Simulation summary

Pt solute substituting for Mo at the 71° mixed dislocation with Burgers vector 1/2⟨111⟩ in Mo (molybdenum) in Im3̄m (dislocation with b = 1/2⟨111⟩ lying along ⟨111⟩ in the (110) slip plane, defect–image distance 8.1 Å along the line) was studied in DFT (PBEsol), where its d_NN(Pt) in the bulk equals 2.75 Å and its Löwdin charge of Pt in the bulk equals 0.34 e.